Simulation summary

Compound	System	Theory	Remark	Segregation energy E_seg relative to the slab center (negative = favorable) [eV per N]
(10-10) slab in vacuum with 6 cation layers cleaved from bulk wurtzite ZnO (space group P6_3mc)	p(2×1), clean surfaces, 2 substitutional N at O sites with 1 O vacancy per 34 Å² cell, dopants in the second cation layer from the surface	LDA on r2SCAN+rVV10 geometries	the same calculation in r2SCAN+rVV10 missed its lab check; unsure, as the film's gap is nearly or fully closed in r2SCAN+rVV10 with the dopants in the middle	-0.243